Calculations on intermetallic NbCoGa2 (P4/mmm) (uniaxial strain ε = -2% along [100]) with r2SCAN+rVV10 yield a computed electronic band gap of 0.00 eV.
Calculations on LiCaAs (P4/nmm) with mBEEF yield a CBM effective mass of 0.25 m_0.
Calculations on InSb3STe5 (Pm) with r2SCAN+D3(BJ) (remark: without LO-TO splitting) yield a highest optical phonon frequency at Γ of 187 cm^-1.
With LDA, we obtain for Cu (Im-3m) (remark: doubtful) an energy relative to fcc of 37.11 meV/atom.